Computed values

## w-aluminum nitride, Mg substitutional on Al complexed with a C substitutional on N, defect charge +1, electron spin 1/2, point symmetry ~C1
HSE06 hybrid DFT results
remark: this charge is never the stable one
net spin magnetization summed over all Al sites: 0.09 electrons
net spin magnetization summed over all C sites: 0.66 electrons
net spin magnetization summed over all Mg sites: 0.04 electrons
net spin magnetization summed over all N sites: 0.21 electrons

## alpha-aluminum oxide, Si substitutional on Al complexed with a N substitutional on O, defect charge -1, electron spin 1/2, point symmetry ~C1
HSE06 hybrid DFT results
remark: this charge is never the stable one
net spin magnetization summed over all Al sites: 0.04 electrons
net spin magnetization summed over all N sites: 0.04 electrons
net spin magnetization summed over all O sites: 0.39 electrons
net spin magnetization summed over all Si sites: 0.53 electrons